| Crystal | Space group | System | Method | Tensile surface stress averaged over directions [N/m] |
|---|---|---|---|---|
| La2Cu3Ga (111) | Fmmm | CuGa termination above 2 La | DFT-r2SCAN | 1.2 |
| Ni3C (0001) | R-3c | a half layer of C termination above 3 Ni | DFT-r2SCAN | 2.8 |
| Y2VO5 | C2/c | (20-1) surface, ending in O over O | r2SCAN+U | 0.8 |
| VRhAs (210) | Pnma | As termination above V | DFT-r2SCAN | 2.3 |
| NbBr4 (100) | C2/m | Br termination above Br and 2 Br | r2SCAN+rVV10 | 0.0 |
| CO2 (001) | P42/mnm | CO2 termination above CO2 | r2SCAN+rVV10 | 0.0 |
| Ta3SiN (100) | Cmcm | Ta3SiN termination above Ta3SiN | DFT-r2SCAN | 2.0 |
| ScPtBi (110) | F-43m | ScPtBi termination above ScPtBi | DFT-r2SCAN | 1.4 |
| SnBrCl (001) | Pnma | Br termination above Sn | r2SCAN+rVV10 | 0.1 |
| Sr2CaAg2Al7 | R-3m | (01-12) surface, ending in AgAl2 over Sr | DFT-r2SCAN | 1.2 |
| Ba2CaWN4 (101) | Fddd | Ba termination above Ca | DFT-r2SCAN | 0.4 |
| YB3O6 | Ibam | (010) surface, ending in B over O | DFT-r2SCAN | -0.3 |